{"formula": "amorphous Si2N2O terminated with 1.7 NH2, 3.4 OH and 3.4 NH groups per nm²", "case": "etch step (*NH)2(*O)Si(OH) + H2O(g) + H2O(g) → (*NH)2Si(OH)2 + *OH + H2O(g) (H2O breaking the Si-O back bond, with a second H2O as the proton's relay), Si center, neighbors before reaction O (1.62 Å), O (1.66 Å), N (1.70 Å) and N (1.73 Å), scission of the 1.66 Å bond, 1.18 nm² cell", "xc": "r²SCAN+rVV10", "remark": "one patch of a glass that a learned potential made; one site of one small amorphous model; the surface is metastable, as it has a lower form", "Si-O distance at the transition state (a bond that the reaction forms) [Å]": 1.72, "transition-state O-H distance, shorter of the two bonds made [Å]": 1.11, "transition-state O-H distance, longer of the two bonds made [Å]": 1.75, "O···H distance in the TS, shorter of the two bonds that break [Å]": 1.02, "transition-state O-H bond length, longer of the two bonds broken [Å]": 1.32, "scissile Si–O bond length in the transition structure [Å]": 2.17}
{"formula": "α-quartz SiO2(10-10) with 7.6 vicinal silanols per nm²", "case": "etch step (*O)3Si(OH) + H2O(g) → (*O)2Si(OH)2 + *OH (H2O breaking the Si-O back bond), 1.31 nm² cell", "xc": "r²SCAN+rVV10", "Si-O distance at the transition state (a bond that the reaction forms) [Å]": 1.79, "O-H distance at the transition state (a bond that the reaction forms) [Å]": 1.34, "scissile O–H bond length in the transition structure [Å]": 1.10, "scissile Si–O bond length in the transition structure [Å]": 1.95, "transition-state imaginary frequency ν‡ (lower limit) [1/cm]": 568}